Simulation summary

[MS0] Na2TlAs [#11], neutral antisite Na on the Tl sublattice, vs. pure elements, 32 atoms/cell (remark: doubtful: it includes the strain energy of another functional's geometry): defect formation enthalpy ΔHf = -0.24 eV
[AM05] Sr2NiH5 [#107], neutral vacant H site (site 2 of 2), vs. pure elements, 32 atoms/cell (remark: doubtful: it includes the strain energy of another functional's geometry): defect formation enthalpy ΔHf = 0.59 eV
[MS-PBEl] InGa4Al2As7 [#160], neutral vacant As site (site 3 of 7), vs. pure elements, 42 atoms/cell (remark: doubtful: it includes the strain energy of another functional's geometry): defect formation enthalpy ΔHf = 4.12 eV
[SevenNet-0 (machine-learned potential)] YGa2Sb [P4/mmm], neutral Y-on-Sb antisite, 32-atom cell, from the pure elements: defect formation enthalpy ΔHf = -0.29 eV
[PBEsol] Nb5Ru3 [#123], neutral vacant Ru site (site 1 of 2), 32-atom host supercell, Ru-rich regime: defect formation enthalpy ΔHf = 2.47 eV
[LDA] V2Ru [#139], neutral interstitial B atom, 27-atom host supercell, Ru-rich regime (remark: doubtful: it includes the strain energy of another functional's geometry): defect formation enthalpy ΔHf = 1.23 eV
[r²SCAN+rVV10] shandite Co3Sn2Se2, neutral vacant Se site, vs. pure elements, 28 atoms/cell (remark: doubtful: it includes the strain energy of another functional's geometry): defect formation enthalpy ΔHf = 2.02 eV
[PBEsol] Y2CoNiB2N2 [#115], neutral Co self-interstitial, vs. pure elements, 32 atoms/cell: defect formation enthalpy ΔHf = 4.82 eV
[r²SCAN+rVV10+SOC] Pb3SnSe3Te [#99], neutral antisite Pb on the Te sublattice, vs. pure elements, 32 atoms/cell (remark: doubtful: it includes the strain energy of another functional's geometry): defect formation enthalpy ΔHf = 1.53 eV
[r2SCAN] HfGa2 [#65], neutral vacant Hf site, 36-atom host supercell, Hf-rich regime: defect formation enthalpy ΔHf = 2.28 eV
[r2SCAN] SrMnTeO6 [#149], neutral interstitial Kr atom, vs. pure elements, 27 atoms/cell: defect formation enthalpy ΔHf = 4.70 eV
[LDA] BaCu2Si [Pmmn], neutral Si interstitial, 32-atom cell, from the pure elements (remark: doubtful: it includes the strain energy of another functional's geometry): defect formation enthalpy ΔHf = 0.56 eV
[PET-OMAD-S (machine-learned potential)] La2Ag3InAl4 [#115], neutral vacant Ag site (5-fold site), vs. pure elements, 30 atoms/cell: defect formation enthalpy ΔHf = 0.64 eV
[mBEEF] Mg4ZrNb3N8 [#166], neutral vacant Nb site, vs. pure elements, 32 atoms/cell (remark: doubtful: it includes the strain energy of another functional's geometry): defect formation enthalpy ΔHf = 3.94 eV
[SevenNet-l3i5 (machine-learned potential)] Zn7S6Te [R3m], neutral Zn vacancy (site 6 of 7), 42-atom cell, from the pure elements: defect formation enthalpy ΔHf = 1.97 eV
[r²SCAN+rVV10] lead borophosphate [#152], neutral P self-interstitial, vs. pure elements, 24 atoms/cell: defect formation enthalpy ΔHf = 4.44 eV
[HSE06] Cs2KZrOF5 [#107], neutral interstitial H atom, vs. pure elements, 30 atoms/cell (remark: doubtful: it includes the strain energy of another functional's geometry): defect formation enthalpy ΔHf = 1.95 eV
[HSE06] TaNbMoRh [#216], neutral antisite Mo on the Ta sublattice, vs. pure elements, 32 atoms/cell (remark: doubtful: it includes the strain energy of another functional's geometry): defect formation enthalpy ΔHf = 1.14 eV
[HSE06] ScHfPtPd [#216], neutral vacant Hf site, vs. pure elements, 32 atoms/cell (remark: doubtful: it includes the strain energy of another functional's geometry): defect formation enthalpy ΔHf = 0.64 eV
[r2SCAN] RuPt4Pd [#123], neutral vacant Pd site, vs. pure elements, 54 atoms/cell: defect formation enthalpy ΔHf = 1.06 eV
[SG4] Pd7AgSe2 [#139], neutral vacant Pd site (11-fold site), vs. pure elements, 30 atoms/cell (remark: doubtful: it includes the strain energy of another functional's geometry): defect formation enthalpy ΔHf = 0.98 eV
[PET-MAD-S 1.6 (machine-learned potential)] WPd2Ag [#123], neutral vacant Ag site, vs. pure elements, 32 atoms/cell: defect formation enthalpy ΔHf = 1.17 eV
[MACE-MPA-0+D3(BJ) (machine-learned potential)] TaNb5As2P4 [#1], neutral vacant Ta site, vs. pure elements, 48 atoms/cell: defect formation enthalpy ΔHf = 3.52 eV
[PET-OMAD-S (machine-learned potential)] Ti8C3N4 [#12], neutral vacant N site (site 2 of 3), vs. pure elements, 30 atoms/cell: defect formation enthalpy ΔHf = 4.91 eV
[vdW-DF-cx] Ca2Pt3PdAl4 [P-4m2], neutral Pt vacancy (4-fold site), 40-atom cell, from the pure elements (remark: doubtful: it includes the strain energy of another functional's geometry): defect formation enthalpy ΔHf = 2.15 eV
[r²SCAN+SOC] La2Ir4Sn3Ge [#115], neutral Ir self-interstitial, vs. pure elements, 30 atoms/cell (remark: doubtful: it includes the strain energy of another functional's geometry): defect formation enthalpy ΔHf = 1.21 eV
[r²SCAN+SOC] La2InSi2 [#127], neutral vacant Si site, vs. pure elements, 30 atoms/cell: defect formation enthalpy ΔHf = 1.23 eV
[LDA] Sr5Pd2Sn [Fmmm], neutral Sr vacancy (3-fold site), 32-atom cell, from the pure elements (remark: doubtful: it includes the strain energy of another functional's geometry): defect formation enthalpy ΔHf = 1.83 eV
[HSE06] ZrTiSe2Te2, neutral antisite Ti on the Te sublattice in a sheet, vs. pure elements, 36 atoms/cell (remark: doubtful: it includes the strain energy of another functional's geometry): defect formation enthalpy ΔHf = 2.38 eV
[PBEsol] In2PAs [Cm], neutral In vacancy (site 2 of 8), 32-atom cell, from the pure elements: defect formation enthalpy ΔHf = 3.92 eV
[MS0] HgTeSe2 [#12], neutral vacant Te site, vs. pure elements, 36 atoms/cell (remark: doubtful: it includes the strain energy of another functional's geometry): defect formation enthalpy ΔHf = 0.92 eV
[r2SCAN] Sr2LuNbO6 double perovskite, neutral vacant Lu site, vs. pure elements, 40 atoms/cell: defect formation enthalpy ΔHf = 14.10 eV